At the Boltzmann equation in the hybrid HSE06, with Fe's mass set to 88.9 level, ferropseudobrookite (FeTi₂O₅) (temperature: 300, mass of: Fe, mass: 88.9) (remark: without scattering by spins) shows a mean lattice thermal conductivity at 300 K by the Boltzmann equation in HSE06, with one element's mass changed of 6.55 W/(m K), a lattice thermal conductivity in its best direction at 300 K by the Boltzmann equation in HSE06, with one element's mass changed of 7.42 W/(m K), a lattice thermal conductivity in its worst direction at 300 K by the Boltzmann equation in HSE06, with one element's mass changed of 5.93 W/(m K), a ratio of the best direction's lattice thermal conductivity to the worst's at 300 K by the Boltzmann equation in HSE06, with one element's mass changed of 1.25, a mean lattice thermal conductivity with one isotope of each element at 300 K by the Boltzmann equation in HSE06, with one element's mass changed of 6.56 W/(m K) and a lattice thermal conductivity along a at 300 K by the Boltzmann equation in HSE06, with one element's mass changed of 7.42 W/(m K).
According to Boltzmann equation in the hybrid HSE06, with Ge's mass set to 28.1, Ni2GeO4 (Fd-3m) (temperature: 300, mass of: Ge, mass: 28.1) (remark: without scattering by spins) has a mean lattice thermal conductivity at 300 K by the Boltzmann equation in HSE06, with one element's mass changed of 30.52 W/(m K), a lattice thermal conductivity in its best direction at 300 K by the Boltzmann equation in HSE06, with one element's mass changed of 30.52 W/(m K), a lattice thermal conductivity in its worst direction at 300 K by the Boltzmann equation in HSE06, with one element's mass changed of 30.52 W/(m K), a ratio of the best direction's lattice thermal conductivity to the worst's at 300 K by the Boltzmann equation in HSE06, with one element's mass changed of 1.00, a mean lattice thermal conductivity with one isotope of each element at 300 K by the Boltzmann equation in HSE06, with one element's mass changed of 31.30 W/(m K) and a lattice thermal conductivity along a at 300 K by the Boltzmann equation in HSE06, with one element's mass changed of 30.52 W/(m K).
At the Boltzmann equation in the hybrid HSE06, with Sr's mass set to 300 level, SrV4O10 (P-1) (temperature: 300, mass of: Sr, mass: 300.0) (remark: without scattering by spins) shows a mean lattice thermal conductivity at 300 K by the Boltzmann equation in HSE06, with one element's mass changed of 2.20 W/(m K), a lattice thermal conductivity in its best direction at 300 K by the Boltzmann equation in HSE06, with one element's mass changed of 2.73 W/(m K), a lattice thermal conductivity in its worst direction at 300 K by the Boltzmann equation in HSE06, with one element's mass changed of 1.27 W/(m K), a ratio of the best direction's lattice thermal conductivity to the worst's at 300 K by the Boltzmann equation in HSE06, with one element's mass changed of 2.14, a mean lattice thermal conductivity with one isotope of each element at 300 K by the Boltzmann equation in HSE06, with one element's mass changed of 2.21 W/(m K) and a lattice thermal conductivity along a at 300 K by the Boltzmann equation in HSE06, with one element's mass changed of 2.60 W/(m K).
At the Boltzmann equation in the hybrid HSE06, with Mg's mass set to 65.4 level, chalcopyrite MgSiAs₂ (temperature: 300, mass of: Mg, mass: 65.4) shows a mean lattice thermal conductivity at 300 K by the Boltzmann equation in HSE06, with one element's mass changed of 12.62 W/(m K), a lattice thermal conductivity in its best direction at 300 K by the Boltzmann equation in HSE06, with one element's mass changed of 13.03 W/(m K), a lattice thermal conductivity in its worst direction at 300 K by the Boltzmann equation in HSE06, with one element's mass changed of 11.79 W/(m K), a ratio of the best direction's lattice thermal conductivity to the worst's at 300 K by the Boltzmann equation in HSE06, with one element's mass changed of 1.11, a mean lattice thermal conductivity with one isotope of each element at 300 K by the Boltzmann equation in HSE06, with one element's mass changed of 12.98 W/(m K) and a mean width of the phonons, as a share of their frequency, at 300 K by the Boltzmann equation in HSE06, with one element's mass changed of 0.67 %.
According to Boltzmann equation in the hybrid HSE06, with Ti's mass set to 118.7, DyTiSbO₆ (#149) (temperature: 300, mass of: Ti, mass: 118.7) has a mean lattice thermal conductivity at 300 K by the Boltzmann equation in HSE06, with one element's mass changed of 7.53 W/(m K), a lattice thermal conductivity in its best direction at 300 K by the Boltzmann equation in HSE06, with one element's mass changed of 8.15 W/(m K), a lattice thermal conductivity in its worst direction at 300 K by the Boltzmann equation in HSE06, with one element's mass changed of 6.29 W/(m K), a ratio of the best direction's lattice thermal conductivity to the worst's at 300 K by the Boltzmann equation in HSE06, with one element's mass changed of 1.30, a mean lattice thermal conductivity with one isotope of each element at 300 K by the Boltzmann equation in HSE06, with one element's mass changed of 7.59 W/(m K) and a mean width of the phonons, as a share of their frequency, at 300 K by the Boltzmann equation in HSE06, with one element's mass changed of 1.54 %.
According to Boltzmann equation in the hybrid HSE06, with In's mass set to 175, ZnInGaO₄ (#160) (temperature: 300, grain: 20, mass of: In, mass: 175.0) has a mean lattice thermal conductivity at 300 K by the Boltzmann equation in HSE06, with one element's mass changed of 20.46 W/(m K), a lattice thermal conductivity in its best direction at 300 K by the Boltzmann equation in HSE06, with one element's mass changed of 22.38 W/(m K), a lattice thermal conductivity in its worst direction at 300 K by the Boltzmann equation in HSE06, with one element's mass changed of 16.62 W/(m K), a ratio of the best direction's lattice thermal conductivity to the worst's at 300 K by the Boltzmann equation in HSE06, with one element's mass changed of 1.35, a mean lattice thermal conductivity with one isotope of each element at 300 K by the Boltzmann equation in HSE06, with one element's mass changed of 20.77 W/(m K) and a mean width of the phonons, as a share of their frequency, at 300 K by the Boltzmann equation in HSE06, with one element's mass changed of 1.41 %.
According to Boltzmann equation in the hybrid HSE06, with Sn's mass set to 28, Ba₃Sn₂ (#127) (temperature: 300, mass of: Sn, mass: 28.0) (remark: without scattering by electrons; metallic, and in good metals electrons carry most of the heat; the lattice part leaves out scattering by electrons, so may be too high) has a mean lattice thermal conductivity at 300 K by the Boltzmann equation in HSE06, with one element's mass changed of 1.58 W/(m K), a lattice thermal conductivity in its best direction at 300 K by the Boltzmann equation in HSE06, with one element's mass changed of 1.62 W/(m K), a lattice thermal conductivity in its worst direction at 300 K by the Boltzmann equation in HSE06, with one element's mass changed of 1.56 W/(m K), a ratio of the best direction's lattice thermal conductivity to the worst's at 300 K by the Boltzmann equation in HSE06, with one element's mass changed of 1.04, a mean lattice thermal conductivity with one isotope of each element at 300 K by the Boltzmann equation in HSE06, with one element's mass changed of 1.60 W/(m K) and a lattice thermal conductivity along a at 300 K by the Boltzmann equation in HSE06, with one element's mass changed of 1.56 W/(m K).
At the Boltzmann equation in the hybrid HSE06, with Si's mass set to 72.6 level, CaSi₂O₅ (#55) (temperature: 300, mass of: Si, mass: 72.6) shows a mean lattice thermal conductivity at 300 K by the Boltzmann equation in HSE06, with one element's mass changed of 13.13 W/(m K), a lattice thermal conductivity in its best direction at 300 K by the Boltzmann equation in HSE06, with one element's mass changed of 16.74 W/(m K), a lattice thermal conductivity in its worst direction at 300 K by the Boltzmann equation in HSE06, with one element's mass changed of 10.00 W/(m K), a ratio of the best direction's lattice thermal conductivity to the worst's at 300 K by the Boltzmann equation in HSE06, with one element's mass changed of 1.67, a mean lattice thermal conductivity with one isotope of each element at 300 K by the Boltzmann equation in HSE06, with one element's mass changed of 13.27 W/(m K) and a mean width of the phonons, as a share of their frequency, at 300 K by the Boltzmann equation in HSE06, with one element's mass changed of 1.13 %.